Computed values

CsLiH2O2 (Pm) by PBEsol => formation energy -1.41 eV/atom
MnCoS (F-43m), at 1.5 GPa by PBEsol => net magnetic moment 1.33 μB/atom
LiNbF6 (R-3) by PBE => formation energy -3.24 eV/atom
Ca2TiSnO6 (Pmm2) by PBEsol (remark: doubtful) => theoretical smallest direct gap 3.300 eV
GePbC2 (P-6m2) by rVV10 => density 6.640 g/cm³, mean distance to the nearest neighbour 2.056 Å, lattice constant a 3.561 Å, lattice constant c 6.921 Å, mean distance from the Pb site to its 3 nearest neighbours 2.056 Å
Sc2Al3B3N8 (Pm, no. 6) by PBEsol => mean electron effective mass 1.16 m_e
LiCa3MgB3N6 (R-3m, no. 166), +3.6% equibiaxial strain in (0001) by r2SCAN+D3(BJ)-ATM => mean electronic relative permittivity 4.100, long-wavelength refractive index (mean over directions) 2.025, birefringence (extraordinary less ordinary index) -0.033
HfTaMoC3 (C2/c, no. 15) by revTPSS (remark: doubtful: it includes the strain energy of another functional's geometry) => formation energy -0.62 eV/atom
In2PSb (R-3m, no. 166), +1% equibiaxial strain in (0001) by PBEsol => volume 23.9 Å³/atom
InBN2 (P-6m2, no. 187) by PET-OMAD-S (machine-learned potential) (remark: without LO-TO splitting) => highest zone-center phonon frequency 826 cm-1
FeCoPt2 (I-4m2), on the lattice of FeCoNi2 by PBEsol => net magnetic moment 1.02 μB/atom
Ni3Al4 (C2/m), +1.2% biaxial strain in the (100) plane by PBEsol => longest distance from Ni to its first shell of neighbours 2.503 Å, strain normal to the (100) plane -1.965 %